Simulation summary

| formula | space group | case | theory | tensile surface stress averaged over directions [N/m] |
|---|---|---|---|---|
| ReB2-type WB2 | - | (10-11)-oriented surface, terminated by B over B and W | r²SCAN | 3.9 |
| rock salt SnSe | Fm-3m | (100)-oriented surface, terminated by SnSe over SnSe | r2SCAN+rVV10 | 0.1 |
| TaW | P4/nmm | (110)-oriented surface, terminated by TaW over TaW | r²SCAN | 4.4 |
| LaRu2Ge2 | I4/mmm | (001) surface, ending in half a plane of La over Ge | r²SCAN | 0.4 |
| Ti2Rh6B | Fm-3m | (111) surface, ending in TiRh3 over B | r²SCAN | 1.1 |
| Sc4Te4Se | C2/m | (31-2)-oriented surface, terminated by Sc over Sc2Te4Se | r2SCAN+rVV10 | 1.2 |
| GdIn3 | Pm-3m | (111)-oriented surface, terminated by GdIn3 over GdIn3 | r²SCAN | 1.4 |
| BaPt(PO4)2 | C2/m | (001)-oriented surface, terminated by a half layer of Ba over O | r²SCAN | -0.4 |
| Y4PdAg2Ga | R-3m | (10-11)-oriented surface, terminated by a half layer of Pd over Y | r²SCAN | 0.6 |
| CeCoGa | C2/m | (20-1)-oriented surface, terminated by Ce over Ga | r²SCAN | 3.0 |
| Bi2AsS2 | C2/m | (100)-oriented surface, terminated by Bi over S and As | r2SCAN+rVV10 | 0.3 |
| BaTeO4 | P2_1/c | (100)-oriented surface, terminated by O over Ba | r²SCAN | 0.1 |
| Pd4Ge | Cmmm | (001)-oriented surface, terminated by a half layer of Pd over Pd2Ge | r²SCAN | 1.1 |
| TiNb5C4 | C2/m | (20-1) surface, ending in 1.5 Nb (out of 2 Nb) over 2 C | r²SCAN | 2.5 |
| Sc5Sb3 | Pnma | (011)-oriented surface, terminated by Sb over Sc | r²SCAN | 0.8 |
| CaCo2As2 | I4/mmm | (101) surface, ending in half a plane of Ca over Co | r²SCAN | 0.2 |
| monoclinic VTe2 | - | (10-1)-oriented surface, terminated by Te over V | r2SCAN+rVV10 | 0.6 |
| LaPdAl2 | Cmcm | (100)-oriented surface, terminated by LaPdAl2 over LaPdAl2 | r²SCAN | 1.6 |
| Zr3NbC4 | R-3m | (01-18) surface, ending in Zr3NbC4 over Zr3NbC4 | r²SCAN | 2.8 |
| Sn5Te6 | C2/m | (10-1)-oriented surface, terminated by Sn5Te6 over Sn5Te6 | r2SCAN+rVV10 | 0.5 |
| U2Co2Al | P4/mbm | (201)-oriented surface, terminated by Co over U | r²SCAN | 0.5 |
| ScSe2 | C2/m | (201)-oriented surface, terminated by Se over Se and Sc | r²SCAN | 0.4 |
| CuInTeS | Cc | (010)-oriented surface, terminated by InTe over S | r2SCAN+rVV10 | 0.3 |
| Sc2Rh5AlB2 | P4/mbm | (110)-oriented surface, terminated by a half layer of Al over ScRh2 | r²SCAN | 1.9 |